Calculated properties

Compound  Space group  Theory  Result  lab value
BeMg4Se5  I-4, #82  MACE-MPA-0 (machine-learned potential)  modulus of rigidity (Hill average) 22.69 GPa; VRH-averaged elastic modulus E 59.49 GPa; elastic stiffness coefficient c11 78.29 GPa; elastic stiffness coefficient c12 36.88 GPa; elastic stiffness coefficient c13 42.65 GPa; elastic stiffness coefficient c33 71.69 GPa  -
Y3Ag2Al  P-3m1, #164  PET-OMAD-S (machine-learned potential)  modulus of rigidity (Hill average) 27.36 GPa; VRH-averaged elastic modulus E 72.22 GPa; elastic stiffness coefficient c11 109.2 GPa; elastic stiffness coefficient c12 52.81 GPa; elastic stiffness coefficient c13 38.83 GPa; elastic stiffness coefficient c33 121.7 GPa  -
Pd3PtAg2S6  P-3m1, #164  DFT-PBEsol  modulus of rigidity (Hill average) 21.32 GPa; VRH-averaged elastic modulus E 58.30 GPa; elastic stiffness coefficient c11 128.0 GPa; elastic stiffness coefficient c12 59.44 GPa; elastic stiffness coefficient c13 55.20 GPa; elastic stiffness coefficient c33 82.07 GPa  -
Ba2Ag5LaSe5S  Cm, #8  SevenNet-0 (machine-learned potential)  modulus of rigidity (Hill average) 14.81 GPa; VRH-averaged elastic modulus E 39.61 GPa; Poisson's ratio (Hill) 0.337; longitudinal sound velocity vl (polycrystalline) 3.138 km/s; shear sound speed (polycrystalline) 1.555 km/s; Debye temperature from elastic constants 173.8 K  -
Rb4Sr4AsPBi2  I4mm, #107  MACE-MPA-0+D3(BJ) (machine-learned potential)  modulus of rigidity (Hill average) 5.89 GPa; VRH-averaged elastic modulus E 16.11 GPa; elastic stiffness coefficient c11 38.57 GPa; elastic stiffness coefficient c12 7.46 GPa; elastic stiffness coefficient c13 15.23 GPa; elastic stiffness coefficient c33 30.42 GPa  -
SrH2PbO2Br2  Cm, #8  MACE-MPA-0+D3(BJ) (machine-learned potential)  modulus of rigidity (Hill average) 12.51 GPa; VRH-averaged elastic modulus E 33.13 GPa; Poisson's ratio (Hill) 0.324; longitudinal sound velocity vl (polycrystalline) 3.029 km/s; shear sound speed (polycrystalline) 1.544 km/s; Debye temperature from elastic constants 191.9 K  -
RbLiGeF6  P312, #149  PET-MAD-S 1.6 (machine-learned potential)  modulus of rigidity (Hill average) 15.06 GPa; VRH-averaged elastic modulus E 38.92 GPa; elastic stiffness coefficient c11 53.37 GPa; elastic stiffness coefficient c12 20.48 GPa; elastic stiffness coefficient c13 19.31 GPa; elastic stiffness coefficient c33 55.67 GPa  -
Sb2SSeTe  P2_1/m, #11  rVV10  modulus of rigidity (Hill average) 14.66 GPa; VRH-averaged elastic modulus E 37.50 GPa; Poisson's ratio (Hill) 0.279  -
La2GaZn2Ge  P-6m2, #187  PET-OMat-S (machine-learned potential)  modulus of rigidity (Hill average) 33.23 GPa; VRH-averaged elastic modulus E 84.51 GPa; elastic stiffness coefficient c11 116.7 GPa; elastic stiffness coefficient c12 42.31 GPa; elastic stiffness coefficient c13 46.71 GPa; elastic stiffness coefficient c33 68.15 GPa  -
Cs3RbPb4Br12  Pm  MACE-MPA-0 (machine-learned potential)  modulus of rigidity (Hill average) 5.36 GPa; VRH-averaged elastic modulus E 13.91 GPa; maximum phonon frequency at Γ (simulation cell) 157.2 1/cm; E_mix (ref. CsPbBr3 and RbPbBr3, both Pnma) 0.276 meV/atom; Poisson's ratio (Hill) 0.298; longitudinal sound velocity vl (polycrystalline) 1.992 km/s  -
Li3Ba2SrP3  R32, #155  PET-OMat-S+D3(BJ) (machine-learned potential)  modulus of rigidity (Hill average) 25.77 GPa; VRH-averaged elastic modulus E 64.26 GPa; maximum phonon frequency at Γ (simulation cell) 413.4 1/cm; E_mix (ref. LiSrP and LiBaP, both P-6m2) 6.853 meV/atom; Poisson's ratio (Hill) 0.247; longitudinal sound velocity vl (polycrystalline) 4.533 km/s  -
BaSrSi4  C222_1, #20  DFT-r2SCAN  modulus of rigidity (Hill average) 37.76 GPa; VRH-averaged elastic modulus E 93.67 GPa; maximum phonon frequency at Γ (simulation cell) 389.8 1/cm; E_mix (ref. BaSi2 and SrSi2, both P4332) 2.645 meV/atom; Poisson's ratio (Hill) 0.240; longitudinal sound velocity vl (polycrystalline) 5.373 km/s  -
Sr2ZnCd3Al2Si2  C2, #5  PET-OMat-S (machine-learned potential)  modulus of rigidity (Hill average) 32.91 GPa; VRH-averaged elastic modulus E 80.72 GPa; Poisson's ratio (Hill) 0.226; longitudinal sound velocity vl (polycrystalline) 4.314 km/s; shear sound speed (polycrystalline) 2.566 km/s; Debye temperature from elastic constants 298.0 K  -
rock-salt BaO  Fm-3m, #225  DFT (LDA)  modulus of rigidity (Hill average) 40.68 GPa; VRH-averaged elastic modulus E 105.5 GPa; elastic stiffness coefficient c11 156.0 GPa; elastic stiffness coefficient c12 51.37 GPa; elastic stiffness coefficient c44 34.37 GPa; maximum phonon frequency at Γ (simulation cell) 168.0 1/cm  shear modulus 36.7 GPa, C11 125.7 GPa (single crystal, 293 K, ultrasonic), C12 48.1 GPa (single crystal, 293 K, ultrasonic), C44 35.5 GPa (single crystal, 293 K, ultrasonic)
Hf3ZrV2N6  P-6m2  MACE-MPA-0 (machine-learned potential)  modulus of rigidity (Hill average) 129.0 GPa; VRH-averaged elastic modulus E 326.9 GPa; elastic stiffness coefficient c11 418.4 GPa; elastic stiffness coefficient c12 137.3 GPa; elastic stiffness coefficient c13 129.5 GPa; elastic stiffness coefficient c33 480.2 GPa  -
TaZnGaAl  I-4m2, #119  MACE-MPA-0 (machine-learned potential)  modulus of rigidity (Hill average) 88.86 GPa; VRH-averaged elastic modulus E 220.9 GPa; elastic stiffness coefficient c11 227.5 GPa; elastic stiffness coefficient c12 143.1 GPa; elastic stiffness coefficient c13 73.36 GPa; elastic stiffness coefficient c33 257.9 GPa  -